Formula & Case & Theory & Remark & ²⁹Si Fermi contact term [MHz] & Anisotropic ²⁹Si hyperfine constant b (A∥ = a + 2b) [MHz] \\
\hline
diamond cubic Si & interstitial Fe atom (Fe$_{\mathrm{i}}$), charge 0, spin 1, about Td symmetry, nucleus: Si with 4 Si at 2.36 Å, 5.94 Å from the atom with the most spin, mean of 12 alike & PBEsol on HSE06 geometries & the isotropic part lacks core polarization & 0.91 & -0.18 \\